First-principles data

amorphous InGaZnO4 of low density (4.75 g/cm³), O atom (neighbours Ga at 1.85 Å (which has 4 O), Ga at 1.85 Å (4 O), Zn at 2.01 Å (3 O); 2.92 Å from the defect) at interstitial H (charge -1; as H on metal; nearest metals Zn at 1.7 Å, In at 2.2 Å, In at 2.2 Å, Ga at 2.9 Å and In at 3.3 Å) | DFT-r2SCAN (remark: such values missed their lab check; a learned potential made the glass; usually not the lowest form at this charge; includes a lasting rearrangement of the glass; the sign means little, as η is near 1) | C_Q(¹⁷O): 4.36 MHz | quadrupole asymmetry parameter η: 0.95